{"formula": "4H-gallium selenide", "case": "sheet, 2-layer stack", "xc": "r2SCAN+rVV10", "electron affinity [eV]": 3.68, "observed": "GaSe (phase not stated): electron affinity 3.35 eV"}
{"formula": "dysprosium tantalate (DyTaO4)", "sg": "P2/c, No. 13", "xc": "MACE-MPA-0 (machine-learned potential)", "remark": "not the ground state", "arithmetic mean of the Voigt and Reuss shear moduli [GPa]": 63.35, "Young's modulus (Voigt–Reuss–Hill average) [GPa]": 164.9, "Poisson's ratio from the Hill-averaged bulk and shear moduli": 0.302, "polycrystalline longitudinal sound velocity [km/s]": 4.992, "polycrystalline transverse sound velocity [km/s]": 2.661, "Debye characteristic temperature from elastic data [K]": 380.3, "observed": "DyTaO4 (phase not stated): Young's modulus 135.45 GPa"}
{"formula": "CoMnY", "sg": "Imma, No. 74", "xc": "PBEsol", "N(E) within ~0.4 eV of EF [states/eV per atom]": 1.092, "spin polarization ratio near the Fermi energy [%]": -6.21, "maximum local spin moment [μ_B]": 2.159}
{"formula": "Pb2SSe(11-20) slab", "sg": "R-3m, No. 166", "case": "slab thickness = 4.2 Å", "xc": "PBE", "remark": "doubtful: it includes the strain energy of another functional's geometry", "surface energy [J m⁻²]": 0.17}
{"formula": "Br2Cl2Cs3Rb", "sg": "I4/mmm, No. 139", "xc": "PBE+D3", "V/N [A^3/atom]": 47.1}
{"formula": "SnSi4C5", "sg": "R3m", "xc": "HSE06@PBE", "calculated largest spacing between adjacent energy levels near the Fermi level [eV]": 1.920, "calculated E_gap (HOMO-LUMO) [eV]": 1.920}
{"formula": "Ga4SSe3", "sg": "P3m1, No. 156", "case": "Sn on the Ga site (site 2 of 4), 1 out of 16", "xc": "PBE+D3(BJ)", "energy of substitution [eV]": 1.52}
{"formula": "double perovskite Ba2ScNbO6", "sg": "Fm-3m", "case": "La substituting for Ba, 1 in 6", "xc": "WC", "calculated largest spacing between adjacent energy levels near the Fermi level [eV]": 2.785, "calculated E_gap (HOMO-LUMO) [eV]": 0.000}
{"formula": "Ru2ZnSi", "sg": "P4/mmm", "case": "(110) surface, 6.2 Å film", "xc": "PBEsol", "N(E) within ~0.2 eV of EF [states/eV per atom]": 1.044}
{"formula": "dinickel boride (Ni2B)", "sg": "I4/mcm, No. 140", "case": "(101) facet, slab thickness = 8.0 Å", "xc": "r2SCAN", "WF [eV]": 4.86}
{"formula": "LaPd2Zn", "sg": "P63/mmc", "case": "neutral C interstitial, 32-atom cell", "xc": "LAK", "N(E) within ~0.4 eV of EF [states/eV per atom]": 0.405}
{"formula": "ClFLi2(110) slab", "sg": "P4/mmm, No. 123", "case": "slab thickness = 11.9 Å", "xc": "HSE06@PBE", "remark": "doubtful: the cells may differ in a second way, such as a distortion that only some of them made, so their differences needn't come from the stated change", "calculated minimum direct band gap [eV]": 7.862}
{"formula": "Hf3Se8Zr", "sg": "P-4m2, No. 115", "case": "Cl on the Se site (site 1 of 4), 12.5% Cl-doped", "xc": "r2SCAN", "a [Å]": 5.236, "lattice parameter c [Å]": 11.32, "average of the 3 shortest interatomic distances from the doping site [Å]": 2.728, "relative change in volume per atom [%]": -2.660}
{"formula": "brookite TiO2", "sg": "Pbca", "case": "(010) surface, 9.2 Å film", "xc": "LDA", "electron affinity [eV]": 5.69, "observed": "TiO2 (phase not stated): electron affinity 3.9 eV"}
{"formula": "AlAs2Ga(100) slab", "sg": "C2, No. 5", "case": "slab thickness = 20.3 Å", "xc": "PBE0@PBE", "ionization potential (IP) [eV]": 5.86}
{"formula": "SSe3Sn2", "sg": "P2/m, No. 10", "xc": "SCAN", "remark": "doubtful: it includes the strain energy of another functional's geometry", "formation energy per atom [eV per atom]": -0.37}